Computed values

crystal; system; method; remark; stable charge state at the a-La2O3 VBM [e]; q at EF = E_CBM of amorphous La2O3 [e]
defect complex of an oxygen vacancy and an added hydrogen atom near the a-La2O3/a-SiO2 heterointerface; 1.8 Å from interface 1 on the amorphous La2O3 side; TASK; "one site in one model; shallow levels aren't counted; the passivant doesn't stay bonded at the defect; includes a wider rearrangement of the stack"; 3; -1